First-principles data

bare NiAl(110), surface Al atom (bonded to 6 Ni and 3 Al, and to O of the adsorbate; 0.2 Å above the adsorbate-free surface's top heavy atom) beside intact adsorbed N2O, coverage 1.08 per nm² / PBEsol ΔSCF on r²SCAN+rVV10 geometries (remark: its lab check passed, but had no case like this; its calibration, in a metal, may not carry over; at best metastable, as a reacted form is lower) / Fermi-referenced Al 2p3/2 XPS binding energy calibrated to a single measured peak: 72.69 eV
AlN(0001) with 3/4 ML of F (1 ML = one per top-layer Al atom), surface Al atom (bonded to F and 3 N; 1.8 Å below the surface's top heavy atom; one of 6 alike) / HSE06 ΔSCF on r²SCAN+rVV10 geometries (remark: its lab check passed, but had no case like this; the slab has an unscreened polarization field; its calibration, in a metal, may not carry over) / Al 2p3/2 binding energy (referenced to the vacuum level, calibrated to one measured line): 80.72 eV
hydroxylated α-Al$_2$O$_3$(0001) (15.3 bridging OH/nm²), Al atom (bonded to F and 2 C, and to O of the surface) of intact adsorbed AlMe2F, θ = 0.73 nm⁻² / PBEsol ΔSCF on r²SCAN+rVV10 geometries (remark: its lab check passed, but had no case like this; its calibration, in a metal, may not carry over) / BE(Al 2p3/2) relative to E$_{vac}$ of the surface prior to adsorption (single-line experimental calibration): 77.59 eV
α-cristobalite SiO2(101) with 2.4 OSiMe3 and 2.4 OH per nm², Al atom (bonded to 2 C and Cl, and to O of the surface) of intact adsorbed AlMe2Cl, coverage 0.61 per nm² / HSE06 ΔSCF on r²SCAN+rVV10 geometries (remark: its lab check passed, but had no case like this; one of several forms of this termination; its calibration, in a metal, may not carry over) / BE(Al 2p3/2) relative to E$_{vac}$ of the surface prior to adsorption (single-line experimental calibration): 78.30 eV
pristine RuAl(110), Al atom (bonded to 2 C, and to 2 Ru of the surface) of intact adsorbed AlHMe2, θ = 1.00 nm⁻² / RPBE ΔSCF on r²SCAN+rVV10 geometries (remark: its lab check passed, but had no case like this; partly dissociated, with a bond stretched by over 18%; its calibration, in a metal, may not carry over; at best metastable, as a reacted form is lower) / Fermi-referenced Al 2p3/2 XPS binding energy calibrated to a single measured peak: 71.88 eV
adsorbate-free Al(111), surface Al atom (bonded to 9 Al, and to O of the adsorbate; 0.1 Å above the adsorbate-free surface's top heavy atom; one of 3 alike) beside reacted O3 (split into 3 × O (on Al)), θ = 0.91 nm⁻² / r²SCAN ΔSCF on r²SCAN+rVV10 geometries (remark: its lab check passed, but had no case like this; other products may be lower) / Fermi-referenced Al 2p3/2 XPS binding energy calibrated to a single measured peak: 73.15 eV / ΔE$_B$(Al 2p3/2) relative to the substrate line: 0.50 eV / initial-state Al 2p3/2 chemical shift referenced to the substrate signal: 0.40 eV / ΔBE_final(Al 2p3/2) vs. substrate peak: 0.10 eV
clean NiSi(010) (Pnma setting, b the shortest axis), Al atom (in C4H10AlO; bonded to O and C, and to Ni and Si of the surface) of reacted AlMe2(OiPr) (split into C4H10AlO (on Ni and Si) and CH3 (on Si)), θ = 0.44 nm⁻² / RPBE ΔSCF on r²SCAN+rVV10 geometries (remark: its lab check passed, but had no case like this; the thin slab distorts; the surface is metastable, as it has a lower form; its calibration, in a metal, may not carry over; other products may be lower) / Fermi-referenced Al 2p3/2 XPS binding energy calibrated to a single measured peak: 72.90 eV
Cl-terminated Si(100)-(2×1) (one Cl per dimer atom), Al atom (in C4H10AlO; bonded to O and C, and to Cl of the surface) of reacted AlMe2(OiPr) (split into C4H10AlClO (with Cl from the slab, with no bond to the surface) and CH3 (on Si)), θ = 0.85 nm⁻² / PBEsol ΔSCF on r²SCAN+rVV10 geometries (remark: its lab check passed, but had no case like this; its calibration, in a metal, may not carry over; other products may be lower) / BE(Al 2p3/2) relative to E$_{vac}$ of the surface prior to adsorption (single-line experimental calibration): 79.40 eV